Computed values

Q: What does RPBE//r²SCAN+rVV10 give for the reaction Ga(C2H5)3(g) + H* → Ga(C2H5)2* + C2H6(g) (exchange with a surface group; the molecule's C atom bonds to the surface group's H atom, and the rest of the molecule stays on the surface) at a surface P atom on H-passivated GaP(001) with a 2×2 reconstruction (a single H on every dimer, surface cell of 1.18 nm²) (remark: not checked against measurements)?
A: The adsorption energy before reaction (negative if bound) is 0.28 eV, the reaction energy ΔE, separated reactants → separated products is -0.96 eV and the E(adsorbed products) − E(separated reactants), before desorption is -0.29 eV.

Q: What does r²SCAN+rVV10 give for the etch step (*Ge)2(*GeCl)SiCl + Cl(g) → (*Ge)(*GeCl)SiCl2 + *Ge• (Cl• breaking the Si-Ge back bond, from the Si side; Ge in place of three of the site's Si neighbours) on Si(100)(2×1)-Cl, one Cl atop each dimer atom (1.18 nm² supercell) (remark: not checked against measurements; without the halogen atom's spin-orbit coupling)?
A: The adsorption energy before reaction (negative if bound) is -0.28 eV.

Task: estimate the ωB97M-V//r²SCAN+rVV10 result for the ligand transfer F* + Zn(C2H5)2 → C2H5* + ZnF(C2H5), which hands C2H5 to a top Al atom (originally bonded to 5 F) on amorphous AlF3 (1.39 nm² cell) (remark: not checked against measurements; one site of one small amorphous model).
Answer: adsorption energy before reaction (negative if bound) -0.98 eV, overall reaction energy, separated reactants to separated products 0.66 eV, energy of the adsorbed products relative to the separated reactants, before desorption -0.03 eV and desorption energy of the volatile product 0.69 eV

Task: estimate the rev-vdW-DF2//r²SCAN+rVV10 result for the reaction AsH2C(CH3)3(g) + CH3* → AsHC(CH3)3* + CH4(g) (exchange with a surface group; the molecule's H atom bonds to the surface group's C atom, and the rest of the molecule stays on the surface) at a surface Ga atom on otherwise clean GaSb(110) (a neighbouring Sb bears H, 1.58 nm² cell) (remark: not checked against measurements).
Answer: adsorption energy before reaction (negative if bound) -0.82 eV, reaction energy ΔE, separated reactants → separated products -0.90 eV, E(adsorbed products) − E(separated reactants), before desorption -1.06 eV and desorption energy of the gas-phase product 0.15 eV

Task: estimate the ωB97M-V//r²SCAN+rVV10 result for the reaction O-ZnMe* + O3 → O-Zn(OOOMe)* (oxidant's insertion; following O-H* + ZnMe2 → O-ZnMe* + CH4; the grafted Zn is bonded to one O of the surface) on α-cristobalite SiO2(101) with 4.9 single silanols per nm² (1.63 nm² cell) (remark: not checked against measurements; its electronic state is in doubt; the surface has already gained unpaired spins).
Answer: adsorption energy before reaction (negative if bound) -0.69 eV

Q: What does RPBE//r²SCAN+rVV10 give for the reaction O-H* + SiMe(OMe)3 → O-SiMe(OMe)2* + MeOH (first ligand exchange) on α-Al₂O₃(0001) hydroxylated to 15.3 bridging OH/nm² (cell area 1.37 nm²) (remark: not checked against measurements)?
A: The reactant adsorption energy (negative if bound) is 0.15 eV, the overall reaction energy ΔE (isolated reactants → isolated products) is 0.62 eV, the net energy change from isolated reactants to isolated products at the most favorable site examined is 0.48 eV, the energy of reaction with all products still adsorbed, relative to the isolated reactants is 0.47 eV and the E_des of the gas-phase product is 0.15 eV.

Q: What does HSE06-D3(BJ)//r²SCAN+rVV10 give for the reaction OH* + HCOOH → O2CH* + H2O (surface group's replacement) on amorphous InGaZnO₄ surface with 6.9 OH groups per square nanometer (cell area 1.16 nm²) (remark: not checked against measurements; a more strongly bound state lies off this path; one patch of a glass that a learned potential made; the gas binds more strongly elsewhere, from where a barrier would be higher)?
A: The reactant adsorption energy (negative if bound) is -0.97 eV.

Q: What does HSE06-D3(BJ)//r²SCAN+rVV10 give for the reaction Sb(CH3)3(g) → Sb(CH3)2* + CH3* (dissociative adsorption; Sb(CH3)2 goes to the As atom and CH3 to the Ga atom) at two bonded surface atoms (bare Ga and bare As) on GaAs(110) surface without adsorbates (1.35 nm² supercell) (remark: not checked against measurements)?
A: The adsorption energy before reaction (negative if bound) is -1.41 eV and the reaction energy from separated reactants to product is -1.71 eV.

Task: estimate the rev-vdW-DF2//r²SCAN+rVV10 result for the etch step CF4(g) → CF3 (on 1 Ni) + F (on 3 Ni) (CF4 breaking its C-F bond) on clean Ni(111) slab (0.83 nm² supercell) (remark: not checked against measurements).
Answer: adsorption energy before reaction (negative if bound) -0.13 eV and reaction energy relative to the separated reactants -0.23 eV

Q: What does HSE06-D3(BJ)//r²SCAN+rVV10 give for the reaction OH* + HCOOH → O2CH* + H2O (surface group's replacement) on hydroxylated β-Ga₂O₃(010) surface (5.8 terminal OH nm⁻², 5.8 bridging OH nm⁻²) (1.37 nm² supercell) (remark: not checked against measurements)?
A: The adsorption energy before reaction (negative if bound) is -1.04 eV, the reaction energy ΔE, separated reactants → separated products is -0.41 eV, the reaction energy for the lowest-energy site found, between separated reactants and separated products is -0.51 eV, the E(adsorbed products) − E(separated reactants), before desorption is -1.10 eV and the desorption energy of the gas-phase product is 0.69 eV.

Task: estimate the rev-vdW-DF2//r²SCAN+rVV10 result for the reaction O-H* + SiH(NMe2)3 → O-SiH(NMe2)2* + HNMe2 (first ligand exchange) on hydroxylated monoclinic ZrO2(-111), with 2.3 terminal OH, 2.3 bridging OH and 2.3 H2O per nm² (1.33 nm² cell) (remark: not checked against measurements).
Answer: adsorption energy before reaction (negative if bound) -0.71 eV, reaction energy ΔE, separated reactants → separated products -0.94 eV, reaction energy for the lowest-energy site found, between separated reactants and separated products -1.16 eV, E(adsorbed products) − E(separated reactants), before desorption -1.38 eV and desorption energy of the gas-phase product 0.44 eV

Task: estimate the RPBE//r²SCAN+rVV10 result for the reaction O-H* + ZrI4 → O-ZrI3* + HI (first ligand exchange) on hydroxylated monoclinic HfO₂(-111) surface bearing 2.3 terminal OH and 2.3 bridging OH per nm² (cell area 1.31 nm²) (remark: not checked against measurements; includes a rearrangement of the surface; other bonds change too; that state lies past the path's highest saddle).
Answer: reactant adsorption energy (negative if bound) -0.18 eV

Q: What does r²SCAN+rVV10 give for the etch step (*GeH)(*Si)2Si(OH) + H2O(g) → (*GeH)(*Si)Si(OH)2 + *SiH (H2O breaking the Si-Si back bond) on Si₀.₅Ge₀.₅(100): OH on each dimer Si, H on each dimer Ge, on alternate sides of the row (site Si initially bonded to O (1.66 Å), Si (2.35 Å), Si (2.37 Å) and Ge (2.47 Å), 1.22 nm² cell) (remark: not checked against measurements; one random arrangement of the alloy)?
A: The adsorption energy before reaction (negative if bound) is -0.66 eV, the reaction energy relative to the separated reactants is -0.62 eV and the reaction energy from the separated reactants to the product, at the best site found is -0.67 eV.

Task: estimate the ωB97M-V//r²SCAN+rVV10 result for the reaction OH* + H2O2 → OOH* + H2O (surface group's replacement) on hydroxylated (001) surface of anatase TiO₂, bearing 4.7 terminal OH groups per square nanometre (1.28 nm² supercell) (remark: not checked against measurements).
Answer: adsorption energy before reaction (negative if bound) -0.73 eV, reaction energy ΔE, separated reactants → separated products 0.03 eV, reaction energy for the lowest-energy site found, between separated reactants and separated products -0.24 eV, E(adsorbed products) − E(separated reactants), before desorption -0.60 eV and desorption energy of the gas-phase product 0.63 eV

Task: estimate the RPBE//r²SCAN+rVV10 result for the etch step Br2(g) → Br (on 1 Ge) + Br (on 1 O) (Br2 breaking its Br-Br bond) on bare GeO₂ rutile (110) (cell area 1.07 nm²) (remark: not checked against measurements; sensitive to the slab's thickness).
Answer: reactant adsorption energy (negative if bound) 0.09 eV and product energy relative to the separated reactants 0.70 eV

Task: estimate the ωB97M-V//r²SCAN+rVV10 result for the ligand transfer F* + Al(CH3)3 → CH3* + AlF(CH3)2, which hands CH3 to a top Hf atom (originally bonded to 6 F; already with 2 CH3 in place of as many F) on (100) HfF₄ (1.52 nm² supercell) (remark: not checked against measurements).
Answer: adsorption energy before reaction (negative if bound) -1.38 eV and energy of reaction from isolated reactants to desorbed products, with the surface in its most stable structure found 0.97 eV

Task: estimate the rev-vdW-DF2//r²SCAN+rVV10 result for the reaction NH3 → NH2* + H* (dissociative adsorption) on single-layer hexagonal BN (cell area 1.35 nm²) (remark: not checked against measurements).
Answer: reactant adsorption energy (negative if bound) -0.12 eV and reaction energy ΔE (separated reactants → product) 1.48 eV

Q: What does RPBE//r²SCAN+rVV10 give for the reaction N-H* + NiCp2 → N-Ni(C5H5)* + CpH (first ligand exchange) on β-phase Si₃N₄(0001) with surface group densities of 6.0 nm⁻² (NH₂) and 6.0 nm⁻² (NH) (1.50 nm² supercell) (remark: not checked against measurements)?
A: The adsorption energy before reaction (negative if bound) is 0.26 eV and the reaction energy for the lowest-energy site found, between separated reactants and separated products is 0.95 eV.

Q: What does HSE06-D3(BJ)//r²SCAN+rVV10 with a ωB97M-V cluster correction give for the reaction GaCH3(g) + H* → GaH(CH3)* (insertion in a surface bond) at a surface Sn atom next to Ge on H-covered Ge(001)-2×1 (2.56 nm² supercell) (remark: not checked against measurements)?
A: The adsorption energy before reaction (negative if bound) is -0.38 eV and the reaction energy from separated reactants to product is -1.46 eV.

Task: estimate the ωB97M-V//r²SCAN+rVV10 result for the ligand transfer F* + TiCl4 → Cl* + TiFCl3, which hands Cl to a top Zr atom (originally bonded to 6 F; already with 1 Cl in place of as many F) on β-ZrF₄(100) surface (1.54 nm² supercell) (remark: not checked against measurements).
Answer: adsorption energy before reaction (negative if bound) -0.79 eV, overall reaction energy, separated reactants to separated products 0.27 eV, energy of the adsorbed products relative to the separated reactants, before desorption -0.35 eV and desorption energy of the volatile product 0.62 eV

Q: What does HSE06-D3(BJ)//r²SCAN+rVV10 give for the reaction O-InCl2* + H2O → O-InCl(OH)* + HCl (co-reactant's ligand exchange; following O-H* + InCl3 → O-InCl2* + HCl; the grafted In is bonded to one O and one OH of the surface) on hydroxylated rutile SnO₂(110) with 4.7 terminal OH and 4.7 μ-OH per nm² (1.29 nm² supercell) (remark: not checked against measurements; sensitive to the slab's thickness)?
A: The adsorption energy before reaction (negative if bound) is -0.91 eV, the reaction energy for the lowest-energy site found, between separated reactants and separated products is 0.57 eV and the E(adsorbed products) − E(separated reactants), before desorption is 0.20 eV.

Q: What does RPBE//r²SCAN+rVV10 give for the reaction OH* + EtOH → OEt* + H2O (surface group's replacement) on hydroxylated ZnO (wurtzite) (0001), 5.6 bridging OH/nm^2 (1.08 nm² supercell) (remark: not checked against measurements; a more strongly bound state lies off this path; the polar slab has an unscreened field)?
A: The adsorption energy before reaction (negative if bound) is -0.20 eV.

Q: What does HSE06-D3(BJ)//r²SCAN+rVV10 give for the reaction BH3(g) + Cl* → BH2* + HCl(g) (exchange with a surface group; the two bonds swap partners) at a surface Ge atom on Cl-covered Ge(110) (1.36 nm² cell) (remark: not checked against measurements; includes the strain of a crowded layer)?
A: The adsorption energy before reaction (negative if bound) is -0.16 eV and the reaction energy ΔE, separated reactants → separated products is -0.18 eV.

Task: estimate the r²SCAN+rVV10 result for the reaction Sb(CH3)3(g) → Sb(CH3)2* + CH3* (dissociative adsorption; Sb(CH3)2 goes to the P atom and CH3 to the In atom) at two bonded surface atoms (bare In and bare P) on clean (110)-oriented InP surface (cell area 1.47 nm²) (remark: not checked against measurements).
Answer: reactant adsorption energy (negative if bound) -1.11 eV and reaction energy ΔE (separated reactants → product) -1.24 eV

Q: What does HSE06-D3(BJ)//r²SCAN+rVV10 give for the reaction InCH3(g) + H* → InH(CH3)* (insertion in a surface bond) at a surface In atom on H-passivated InN(0001) (0.75 ML H coverage, 1.30 nm² surface cell) (remark: not checked against measurements)?
A: The adsorption energy before reaction (negative if bound) is -2.42 eV.

Q: What does RPBE//r²SCAN+rVV10 give for the reaction Mg(C5H5)2(g) → MgC5H5* + C5H5* (dissociative adsorption; MgC5H5 goes to the N atom and C5H5 to the Al atom) at two top atoms that face each other across a trough (bare Al and bare N) on clean AlN(11-20) (1.07 nm² cell) (remark: not checked against measurements; crowded by its periodic images)?
A: The adsorption energy before reaction (negative if bound) is -0.22 eV.

Task: estimate the rev-vdW-DF2//r²SCAN+rVV10 result for the reaction NH3(g) + C2H5* → NH2* + C2H6(g) (exchange with a surface group; the molecule's H atom bonds to the surface group's C atom, and the rest of the molecule stays on the surface) at a surface Ga atom on otherwise clean GaN(10-10) (a neighbouring N bears H, 1.32 nm² cell) (remark: not checked against measurements).
Answer: adsorption energy before reaction (negative if bound) -1.52 eV, reaction energy ΔE, separated reactants → separated products -0.46 eV and E(adsorbed products) − E(separated reactants), before desorption -0.19 eV

Task: estimate the rev-vdW-DF2//r²SCAN+rVV10 result for the reaction O-H* + Ga(NMe2)3 → O-Ga(NMe2)2* + HNMe2 (first ligand exchange) on bixbyite In₂O₃(111) with a bridging hydroxyl coverage of 3.4 OH/nm² (1.78 nm² supercell) (remark: not checked against measurements; a more strongly bound state lies off this path).
Answer: adsorption energy before reaction (negative if bound) -2.16 eV

Task: estimate the ωB97M-V//r²SCAN+rVV10 with a CCSD(T) cluster correction result for the reaction H(g) + NH2* → NH* + H2(g) (abstraction by a radical) at a surface Si atom on otherwise H-covered 4H-SiC(0001) (neighbouring Si site occupied by H, cell area 0.98 nm²) (remark: not checked against measurements).
Answer: adsorption energy before reaction (negative if bound) 0.01 eV, reaction energy ΔE, separated reactants → separated products 0.43 eV, E(adsorbed products) − E(separated reactants), before desorption 0.38 eV and desorption energy of the gas-phase product 0.05 eV

Task: estimate the HSE06-D3(BJ)//r²SCAN+rVV10 result for the reaction Ga(CH3)3(g) → Ga(CH3)2* + CH3* (dissociative adsorption; Ga(CH3)2 goes to the P atom and CH3 to the Ga atom) at two bonded surface atoms (bare Ga and bare P) on In₀.₅Ga₀.₅P(110) surface without adsorbates (1.36 nm² supercell) (remark: not checked against measurements; one random arrangement of the alloy).
Answer: adsorption energy before reaction (negative if bound) -1.34 eV

Q: What does HSE06-D3(BJ)//r²SCAN+rVV10 give for the ligand transfer F* + SiHCl(CH3)2 → H* + SiFCl(CH3)2, which hands H to a top Li atom (originally bonded to 5 F) on (100) LiF (1.18 nm² supercell) (remark: not checked against measurements)?
A: The adsorption energy before reaction (negative if bound) is -0.56 eV and the energy of reaction from isolated reactants to desorbed products, with the surface in its most stable structure found is 1.16 eV.

Task: estimate the r²SCAN+rVV10 result for the reaction MeOH → OMe* + H* (dissociative adsorption) on monoclinic-phase WO₃(001) with no adsorbates (1.08 nm² supercell) (remark: not checked against measurements).
Answer: adsorption energy before reaction (negative if bound) -1.36 eV, reaction energy from separated reactants to product -0.26 eV and reaction energy at the most stable site found, from separated reactants to product -0.52 eV